| crystal | system | theory | remark | interaction energy (1.1 Å apart) [eV] | interaction energy (1.2 Å apart) [eV] | interaction energy (1.3 Å apart) [eV] | interaction energy (1.4 Å apart) [eV] | interaction energy (1.5 Å apart) [eV] | interaction energy (1.6 Å apart) [eV] |
|---|---|---|---|---|---|---|---|---|---|
| pair of neutral Mo and Pt atoms in vacuum | ΔE = E_pair − ΣE_atom, lowest electronic state identified | scalar-relativistic PBE0 | not checked against measurements; lacks spin-orbit coupling, which matters here | 149.0 | 91.29 | 55.62 | 33.21 | 19.27 | 10.66 |